First-principles data

compound; symmetry; system; theory; remark; E − E(R3m order, 40% unlike pairs) [meV/atom]
ordered GeSe0.5Te0.5; Pm, no. 6; -; HSE06; doubtful: it includes the strain energy of another functional's geometry; 7.696
ZrTeFI; R3m, no. 160; ordered R3m structure with 55% unlike-atom pairs; PET-MAD-S 1.6+D3(BJ) (machine-learned potential); -; 16.71
sodium bismuth sulfide; Cm, no. 8; -; PBEsol; -; 76.24
Ga2AlB2As5; R3m; R3m order with 20% unlike pairs; r²SCAN; -; 5.601
MgCd2ZnTe4; R3m, no. 160; ordered R3m structure with 10% unlike-atom pairs; GAM; doubtful: it includes the strain energy of another functional's geometry; 0.385
CuCPS; R3m, no. 160; ordered R3m structure with 55% unlike-atom pairs; r²SCAN; -; -28.12
BaSrLa2N2O2; R3m, no. 160; ordered R3m structure with 10% unlike-atom pairs; r²SCAN; -; 47.14